Simulation summary

We ran GGA-PBE on LaYAl2O6 [R32, rhombohedral] (remark: doubtful) and found that its hole conductivity effective mass (directional harmonic mean) is 0.989 m₀.